LDA run on CdZnAg₈Mg₂Li₄ [P2/m] (remark: doubtful: it includes the strain energy of another functional's geometry) finished: E_mix (ref. Li₂MgAg₄Cd and Li₂MgAg₄Zn, both R3̄m) = -0.058 meV atom⁻¹